[r²SCAN] Au1 Pt7 (No. 225): atomic volume = 16 Å^3/atom